Computed values

GGA-PBEsol predicts that the (101) surface of Ga3 Zr5 in I4/mcm (t_film = 9.5 Å) has an E_surf of 1.82 J m⁻². HSE predicts that the (100) surface of Ba1 Ga1 in I4/mmm (t_film = 11.0 Å) (remark: doubtful: it includes the strain energy of another functional's geometry) has an E_surf of 0.64 J m⁻². r2SCAN+D3(BJ)-ATM predicts that the (001) surface of calcium thiosilicate (Ca2SiS4) in Fddd (t_film = 11.2 Å) has an E_surf of 0.54 J m⁻². r2SCAN+SOC gives the (100) surface of Ag7 Al1 in I4/mmm (t_film = 8.1 Å) (remark: doubtful: it includes the strain energy of another functional's geometry) an E_surf of 1.05 J m⁻². r2SCAN+SOC predicts that the (100) surface of Ge1 Mo1 Si1 in P4/nmm (t_film = 6.8 Å) (remark: doubtful: it includes the strain energy of another functional's geometry) has an E_surf of 2.12 J m⁻². HSE predicts that the (110) surface of magnesium germanium nitride (MgGeN2) in I-42d (t_film = 5.0 Å) has an E_surf of 1.93 J m⁻². EAM (force field) predicts that the (11-20) surface of Ti1 W6 in R-3 (t_film = 5.9 Å) has an E_surf of 3.09 J m⁻². PET-OMat-S (machine-learned potential) gives the (111) surface of Pu3Ga in Pm-3m (5.1 Å film) (remark: not the ground state) an E_surf of 0.90 J m⁻².